First-principles data

Compound, Symmetry, Functional, Energy of mixing from MoO3 and WO3 in the P21/m structure [meV/atom]
MoW3O12, Cm, r2SCAN+rVV10, 1.880